Calculated properties

## one Ag atom on free-standing graphene with a six-atom hole (one ring) whose 6 rim atoms each carry one F
HSE06+rVV10 on r²SCAN+rVV10 geometries results
remark: not checked against measurements
penetration barrier through the sheet from the landing site: 2.44 eV

## one Ru atom on free-standing graphene with a divacancy whose 4 rim atoms are each terminated by one H
r²SCAN+rVV10 results
remark: not checked against measurements; a trap on the path costs more to leave; leaving the opening costs more
penetration barrier through the sheet from the landing site: 0.17 eV